Calculated properties

Formula; Symmetry; Method; Minimum optical phonon frequency ω_min at the Γ point (imaginary modes negative) [1/cm]
In2O; Pn-3m; WC; -87.38
Pb2HfTiO6; P4mm; MACE-MPA-0 (machine-learned potential); 18.24